r2SCAN gives the (11-20) surface of Hf3TiBi2P2 [P3m1] (5.6 Å film) an average nearest-neighbour interatomic distance of 2.538 angstrom, a slab thickness d between the centres of the outermost atoms of 4.779 angstrom and a shortest nearest-neighbor distance of 2.327 angstrom. r2SCAN predicts that the (110) surface of Zn₃Al [P4/mmm, tetragonal] (7.8-Å-thick slab) has an average nearest-neighbour interatomic distance of 2.714 angstrom, a slab thickness d between the centres of the outermost atoms of 6.194 angstrom and a shortest nearest-neighbor distance of 2.689 angstrom. r2SCAN predicts that the (110) surface of LaSc₅Rh₄ [P4/mmm, tetragonal] (9.1-Å-thick slab) has an average nearest-neighbour interatomic distance of 2.713 angstrom, a slab thickness d between the centres of the outermost atoms of 7.213 angstrom and a shortest nearest-neighbor distance of 2.591 angstrom. r2SCAN gives the (100) surface of CaRuCuSi₂ [I4̄m2, tetragonal] (8.0-Å-thick slab) an average nearest-neighbour interatomic distance of 2.459 angstrom, a slab thickness d between the centres of the outermost atoms of 6.420 angstrom and a shortest nearest-neighbor distance of 2.304 angstrom. r2SCAN+D3(BJ) predicts that a 2D slab of Ta₂W₂O₁₁ [R3̄m, rhombohedral] (thickness 1 layer) has an average nearest-neighbour interatomic distance of 1.811 angstrom, a thickness t measured between outermost atomic centres of 9.136 angstrom and an a-axis length of 5.677 angstrom. r2SCAN predicts that the (010) surface of PtPdTe₂Se₂ [Pc, monoclinic] (19.6-Å-thick slab) has an average nearest-neighbour interatomic distance of 2.619 angstrom, a slab thickness d between the centres of the outermost atoms of 17.88 angstrom and a shortest nearest-neighbor distance of 2.556 angstrom. r2SCAN predicts that the (101̄0) surface of Ni₆Cu₃Sn₂Sb [P3̄m1, trigonal] (3.6-Å-thick slab) has an average nearest-neighbour interatomic distance of 2.397 angstrom, a slab thickness d between the centres of the outermost atoms of 2.825 angstrom and a shortest nearest-neighbor distance of 2.286 angstrom. HSE06+D3 predicts that a 2D slab of SiSe₂ [P4̄m2, tetragonal] (layer count 3) has an average nearest-neighbour interatomic distance of 2.293 angstrom, a thickness t measured between outermost atomic centres of 15.18 angstrom and a mean interlayer distance of 6.139 angstrom.